Simulation summary

formula & space group & system & method & remark & result \\
\hline
gaseous TeCl(OEt) & - & name: chloro(ethoxo)tellurium & PBE0-D3(BJ)//ωB97X-D3(BJ) & not checked against measurements & IE_v 8.36 eV; first adiabatic ionization energy 8.13 eV; electron affinity (vertical) 0.50 eV; adiabatic electron affinity EA_ad 1.98 eV; VDE (anion) 3.18 eV \\
diamond cubic silicon & - & complex formed by a substitutional Al impurity and a substitutional Au impurity, net spin 2 μB at charge 0 and 1 μB at charge -1 & HSE06 hybrid DFT & the spin is unsure; such energies were too low in their lab check & photon energy of vertical emission on electron capture at charge 0, if radiative 0.42 eV; vertical optical ionization energy, electron to the conduction band, initial charge state -1 0.70 eV; vertical luminescence energy for valence-band hole capture, initial defect charge -1 0.44 eV; vertical absorption energy for exciting a valence band electron to the defect at charge 0 0.72 eV \\
polar orthorhombic (Pca21) Hf0.5Zr0.5O2 with Sn on 6.25% of the cation sites & - & (111) film at 0% biaxial strain, one quasi-random Hf15Zr15Sn2O64 cell & r²SCAN+rVV10 & - & crystallographic density 8.223 g/cm3; effective phonon frequency of the polar modes 308 cm-1 \\
5-layer stack of WS2 in AbA CaC BcB AbA BaB stacking & - & sites lettered from the bottom, anions in capitals & rev-vdW-DF2 & not checked against measurements & perpendicular separation of neighbouring atomic planes across the gap between layers 1 and 2 from the bottom 3.051 Å; perpendicular separation of neighbouring atomic planes across the gap between layers 2 and 3 from the bottom 3.050 Å; perpendicular separation of neighbouring atomic planes across the gap between layers 3 and 4 from the bottom 3.050 Å; perpendicular separation of neighbouring atomic planes across the gap between layers 4 and 5 from the bottom 3.056 Å \\
gaseous SnH2(OH)⁺ & - & singlet, cation of: dihydrido(hydroxo)tin & ωB97X-D3(BJ) & - & Sn Hirshfeld charge 1.02 e; Hirshfeld charge per terminal H on the central Sn atom 0.04 e; Hirshfeld charge of the hydroxo ligand -0.08 e \\
Gd_Hf point defect in Pca21-HfO2, located at the 90° domain wall (head-to-tail configuration, wall plane (011)) & - & a twin that exchanges b and c, by the operation (a,c,b), charge -1, defect at (0, 0, 0) of the non-polar parent's cell, one defect per 74 Å² of wall, wall moving with oxygen staying in its cation tetrahedron & LDA on r²SCAN+rVV10 geometries & not checked against measurements & activation energy for motion of an equal area of pristine domain wall 0.088 eV \\
one Cu atom filling a single Ta vacancy 4.2 Å beneath the Si-terminated (10-12) facet of TaSi2 & - & - & RPBE on rescaled rev-vdW-DF2 geometries & the same calculation in rev-vdW-DF2 missed its lab check on pure metals & formation energy of substitutional Cu on the Ta site (referenced to the elemental solids) 3.25 eV \\
CH2CC* → CHCC* + H* on Rh(211) & - & - & optB88-vdW//rev-vdW-DF2 & not checked against measurements & surface reaction energy ΔE, each adsorbate in its own cell 0.35 eV \\
the gas-phase dissociative ionization e⁻ + GaMe2(CH2SiMe3) → GaMe2 + CH2SiMe3⁺ (rearranged) + 2 e⁻ & - & - & r²SCAN-D4//ωB97X-D3(BJ) & not checked against measurements & minimum energy thermochemically required for the reaction at 0 K 9.62 eV \\
perovskite SrTiO3 with 3 Ba for Sr in 4 formula units & - & lowest arrangement found, (110) film at 0% biaxial strain, space group Pm & r²SCAN+rVV10 & not checked against measurements; for one orientation of the dopants & fraction of O character at the top of the valence band 0.99; Ti weight at the conduction band minimum (CBM) 0.90; O weight at the conduction band minimum (CBM) 0.08 \\
the gas-phase dissociative electron attachment e⁻ + Rh(iPr-amd)(CO) → Rh(CO) + iPr-amd⁻ & - & iPr-amd: N,N'-diisopropylacetamidinato & ωB97M-V//ωB97X-D3(BJ) & not checked against measurements & minimum energy thermochemically required for the reaction at 0 K 1.24 eV \\
pristine (0001) facet of β-phase Si3N4 & - & C atom (bonded to H, 2 C and Ru, and to Si of the surface) of intact adsorbed RuCp2, coverage 0.67 per nm² & r²SCAN ΔSCF on r²SCAN+rVV10 geometries & its lab check passed, but had no case like this; the surface is metastable, as it has a lower form; partly dissociated, with a bond stretched by over 18% & C 1s XPS peak position on a binding-energy scale zeroed at the adsorbate-free surface's vacuum level and calibrated with one measured line 290.87 eV \\
gaseous tetrakis(tert-butoxo)zirconium (Zr(OtBu)4) & - & O atom (bonded to C and Zr; one of 4 alike), isolated molecule & r²SCAN ΔSCF on r²SCAN+rVV10 geometries & its lab check passed, but lacked some of these elements & binding energy E_b of the oxygen 1s level with respect to the vacuum level on a scale anchored to one measured peak 536.10 eV; O 1s chemical shift referenced to the oxygen atom bonded to 2 H in the free H2O molecule -3.80 eV; ΔBE_initial(O 1s) vs. O bonded to 2 H in H2O(g) -0.98 eV; screening contribution to the O 1s binding energy shift with respect to O bound to 2 H atoms in gaseous H2O -2.82 eV \\
gas-phase dissociation AlMe(NHMe)⁺ → AlMe⁺ + NHMe & - & - & ωB97M-V//ωB97X-D3(BJ) & not checked against measurements & dissociation energy (T = 0 K) 4.08 eV \\
gaseous VO2F⁺ & - & doublet, cation of: fluorodioxovanadium & ωB97X-D3(BJ) & - & zero point energy (ZPE) 0.206 eV \\
gas-phase reaction Ni(EtCp)2 → Ni(EtCp)(CH3) + cyclo[C(CH2)CHCHCHCH] & - & - & transition-state theory on r²SCAN-D4//PBE0-D3(BJ) with Lindemann falloff & the same calculation in ωB97M-V missed its lab check on main-group rates; the saddle lies below the separated products; a bond opens before this saddle, over an unknown barrier & common logarithm of an upper bound to k in s⁻¹ at 300 °C, N2 bath gas at 100 Pa -9.2 \\
shorted ferroelectric capacitor with P4mm PbTiO3(001) meeting the terminal Co plane of CoAl(001) at both interfaces & - & 17 cation planes thick, ending in TiO2, CsCl-type CoAl strained to fit the film, abrupt single-domain model & LDA on r²SCAN+rVV10 geometries & not checked against measurements; carriers spilled into the film in r2SCAN+rVV10, so barriers and fields reflect a pinned band edge, not the interface & E_⊥ in the film (normal to the film plane, negative if opposing P) -2.9 MV/cm \\
HfCl4 adsorption on AlN(10-10) bearing Al–NH2 and N–H terminations, one per top atom & - & coverage 1.08 per nm², intact & r²SCAN+rVV10 & - & net QTAIM charge of the adsorbate -0.17 e; vacuum energy level shift on adsorption 2.23 eV \\
Ti segregated at the Σ9 (221)[1-10] symmetric tilt grain boundary in fcc Cu & - & most stable site, one solute atom per 0.77 nm² & r2SCAN meta-GGA & - & nearest Cu neighbor distance of the Ti solute 2.41 Å; QTAIM charge of the Ti solute 1.42 e; m_Hirshfeld of the Ti solute 0.00 Bohr magnetons; volume of the Voronoi polyhedron around the Ti solute 13.5 Å³ \\
reactant complex of the gas-phase ligand exchange SiH3N(CH3)2 + Al(CH3)3 → SiH3CH3 + Al(N(CH3)2)(CH3)2 & - & singlet & PBE0-D3(BJ)//ωB97X-D3(BJ) & not checked against measurements & enthalpy at 298 K with respect to the infinitely separated reactants -91.1 kJ mol⁻¹ \\
amorphous SiO2 with 4.1 OH per nm² & - & reaction O-[C4H12NSi]* + Zr(NMe2)4 → O-Zr(NMe2)3* + [C4H12NSi]NMe2 (Zr(NMe2)4 = tetrakis(dimethylamido)zirconium) at a full inhibitor layer of bis(dimethylamino)dimethylsilane (bound by SiMe2(NMe2)2 + H* → SiC4H12N* + C2H7N; 2.1 per nm²), 1.45 nm² cell, gas at 10 Pa & transition-state theory on ωB97M-V//r²SCAN+rVV10 & not checked against measurements; an unconfirmed saddle; one patch of a glass that a learned potential made; the slab has a lower form; with estimated vibrations & log10 of the net turnover frequency in s⁻¹ at 150 °C, neglecting competing reactions -16.8; log10 of the net turnover frequency in s⁻¹ at 250 °C, neglecting competing reactions -14.6; log10 of the net turnover frequency in s⁻¹ at 350 °C, neglecting competing reactions -13.0 \\
gas-phase electron-impact dissociative ionization SiFBr3 + e⁻ → Br⁺ + SiFBr2 + 2e⁻ & - & - & ωB97M-V//ωB97X-D3(BJ) & not checked against measurements & minimum energy thermochemically required for the reaction at 0 K 15.63 eV \\
the reaction HCO* → CH* + O* on W(110) & - & - & harmonic transition-state theory on r²SCAN+rVV10//rev-vdW-DF2 & the same calculation in rev-vdW-DF2 missed its lab check on barriers & log10(k_f/s⁻¹) at 200 °C 11.4; log10(k_f/s⁻¹) at 300 °C 11.7; log10(k_f/s⁻¹) at 400 °C 12.0; log10 of the site-normalized backward rate constant in s⁻¹ at unit coverages, 300 °C -8.0 \\
4H-silicon carbide & - & complex formed by B at the C position and F at the C position, 4H polytype, charge 0, on the C site with 4 Si at 1.89 Å & r2SCAN meta-GGA & such values missed their lab check; the frozen core may make Si's shifts 10 to 20% too large & Si 2p initial-state CLS (binding-energy scale, perfect-crystal reference) of one atom at a distance of 1.7 Å from the defect centre -0.63 eV; mean initial-state Si 2p binding energy shift of 2 atoms at 2.3 Å from the defect centre, relative to the pristine crystal -0.65 eV; mean initial-state Si 2p binding energy shift of 2 atoms at 2.4 Å from the defect centre, relative to the pristine crystal 1.11 eV; Si 2p initial-state CLS (binding-energy scale, perfect-crystal reference) of one atom at a distance of 2.9 Å from the defect centre 0.12 eV; Si 2p initial-state CLS (binding-energy scale, perfect-crystal reference) of one atom at a distance of 3.3 Å from the defect centre -0.05 eV; Si 2p initial-state CLS (binding-energy scale, perfect-crystal reference) of one atom at a distance of 3.5 Å from the defect centre -0.59 eV \\
gaseous Mo(CO)(CNMe) & - & name: carbonyl(methyl isocyanide)molybdenum & ωB97M-V without VV10//ωB97X-D3(BJ) & a ground state's spin is unsure & permanent electric dipole moment 3.21 D \\
isolated system of one neutral titanium atom and one neutral xenon atom & - & lowest electronic state found, relative to the separate atoms & scalar-relativistic ωB97M-V & not checked against measurements & interaction potential at an internuclear distance of 0.25 Å 11879.4 eV; interaction potential at an internuclear distance of 0.3 Å 7645.0 eV; interaction potential at an internuclear distance of 0.35 Å 5169.1 eV; interaction potential at an internuclear distance of 0.4 Å 3643.0 eV; interaction potential at an internuclear distance of 0.45 Å 2656.5 eV; interaction potential at an internuclear distance of 0.5 Å 1963.4 eV \\
tungsten(VI) oxide (WO3) & P21/c & P in an interstitial position & HSE06 hybrid DFT & this charge state isn't settled & distance between P and its nearest neighbor O in the +5 charge state 1.51 Å; distance between P and its nearest neighbor O in the +3 charge state 1.66 Å \\
oxygen vacancy (V_O) close to the interface between amorphous HfO2 and amorphous InGaZnO4 & - & 1.0 Å into the amorphous InGaZnO4 from interface 1, total charge +1, reaction: H in the O vacancy → the vacancy + H on a nearby anion & r²SCAN + transition-state theory with a kT/h prefactor & one path at one site in one model; may include a change elsewhere in the stack; the products have a lower arrangement; not checked against measurements & log10 of the reverse-reaction rate per second with zero-point vibrational energy correction, 125 °C 4.9; log10 of the reverse-reaction rate per second with zero-point vibrational energy correction, 400 °C 8.4 \\
reaction RuCp2(g) + Al(C2H5)3(g) → RuAl(s) + 2 CpH(g) + 3 C2H4(g) + 1/2 H2(g) & - & - & ωB97M(2) with measured sublimation enthalpies and rev-vdW-DF2's formation energy of the solid & the same calculation in ωB97M-V missed its lab check & reaction enthalpy at 298 K 2.13 eV \\
gaseous Si(NHMe)⁻ & - & triplet, anion of: (methylamido)silicon & PBE0-D3(BJ)//ωB97X-D3(BJ) & a ground state's spin is unsure; the ion is at best metastable & singlet–triplet electronic energy gap (E_S − E_T) 0.05 eV \\
N_O in amorphous In-Ga-Zn-O (In:Ga:Zn = 5:1:6) & - & at an O site originally bonded to Ga at 1.82 Å, In at 2.15 Å, In at 2.16 Å & r2SCAN meta-GGA & a learned potential made the glass; not checked against measurements, and a related check on crystals missed; a single hole may be bound too weakly; one site in one model; may include the glass's own relaxation & effective correlation energy U_eff 0.17 eV \\
InGaZnO4 quenched into the amorphous state at 270 K ps⁻¹ & - & O atom (bonded to 2 In, 1 Ga and 1 Zn; 2.72 Å from the defect) at an O vacancy (charge +2; the missing O was bonded to 2 In and 2 Zn; nearest metals In at 2.2 Å, In at 2.4 Å, Zn at 2.7 Å, Zn at 2.9 Å and Zn at 3.1 Å) & r2SCAN meta-GGA & not checked against measurements; a learned potential made the glass; without the cell's charged background, about 0.2 eV higher per unit of positive charge; with the core hole its sign may differ & O 1s binding energy shift without final-state effects, relative to the O average in the defect-free film 0.04 eV; initial-state oxygen 1s core-electron binding energy minus that of the same atom without the defect 0.44 eV \\